DFT results

Mg2Ir2Li3Zn [C222] was studied in PET-OMAD-S (machine-learned potential) (remark: doubtful: the cell and its end members may not have kept one structure), where its energy of mixing from MgIrZn2 and MgIrLi2 in the I4/mmm structure equals -30.55 meV/atom.

Ir2LiMg2Zn3 [C222] was studied in DFT-PBEsol (remark: doubtful: the cell and its end members may not have kept one structure), where its energy of mixing from MgIrZn2 and MgIrLi2 in the I4/mmm structure equals -26.24 meV/atom.